Calculated properties

Formula	Space group	Case	Method	Remark	Highest optical phonon frequency at Γ [1/cm]
SeF₄	P2₁	-	HSE06+D3(BJ)	doubtful: this method may have relaxed the cell to another structure than the given one; without LO-TO splitting	751
Sc₂InAlN₄	R3m	-	DFT (r2SCAN)	without LO-TO splitting	697
Ba₂AuN	R-3m	-	DFT (r2SCAN)	without LO-TO splitting	337
Ga₄BNP₄	R3m	-	DFT (r2SCAN)	without LO-TO splitting	723
In2PSb	Cm	-	PET-OMAD-S (machine-learned potential)	without LO-TO splitting	307
HfW2Si2C5	R3m	-	PET-OMat-S (machine-learned potential)	without LO-TO splitting	809
Ag2GaBSSe3	P1	-	DFT (PBEsol)	without LO-TO splitting	602
NaLa2InTe4	P2/m	-	DFT (PBEsol)	without LO-TO splitting	147
Cd5Cu	P-3m1	-	hybrid DFT (HSE06)	without LO-TO splitting	170
LaCu₂Al₃	P6/mmm	-	PET-OMAD-S (machine-learned potential)	without LO-TO splitting	395
ordered Ga₀.₄Al₀.₆As	Cm	uniaxial [100] strain of -1.6%	hybrid DFT (HSE06)	without LO-TO splitting	379
Be5STe4	R3m	-1% biaxial strain in the (10-10) plane	SevenNet-l3i5 (machine-learned potential)	without LO-TO splitting	536